Calculations on O on Mo3Si(110), Si-terminated and precovered with 17.7 Si adatoms/nm² (1.35 nm² cell) with rev-vdW-DF2 (remark: the search may have missed a lower arrangement of the layer) yield a d(O_ads–Si_surf), shortest of 1.69 Å.
With rev-vdW-DF2, we obtain for OH on Ni/Si-terminated NiSi(111) in the presence of preadsorbed oxygen (13.0 × 10¹⁴ atoms/cm²) (1.16 nm² cell) (remark: the surface itself rearranges; the layer rearranges into a lower form than its reference; an adsorbed state may be short-lived; the layer has a lower arrangement that the search missed; may include a further rebuilding of the surface) a d(O_ads–Si_surf), shortest of 1.62 Å and a d_O–H of the adsorbed species of 0.97 Å.
With rev-vdW-DF2, we obtain for Ni-terminated δ-Ni2Si(100) (axes b < a < c) precovered with 13.4 Si per nm² with adsorbed atomic O (1.05 nm² cell) a d(O_ads–Si_surf), shortest of 1.66 Å.